First-principles data

gas-phase DEA reaction ZnFI + e⁻ → ZnF + I⁻ by B2GP-PLYP-D3(BJ)//ωB97X-D3(BJ) (remark: not checked against measurements) => 0 K thermochemical threshold energy 0.29 eV